First-principles data

| compound | case | functional | remark | sixth-to-second-layer segregation energy for the fourfold site, negative if favorable [eV] |
|---|---|---|---|---|
| bare A face of GaAs(111) reconstructed with 2×2 periodicity | neutral Se atom on As's site, 1.66 nm² slab cell | HSE06-D3(BJ)//r²SCAN+rVV10 | r2SCAN+rVV10 missed its lab check; includes a rearrangement of the surface; may include the trapping of the dopant's carrier | -0.22 |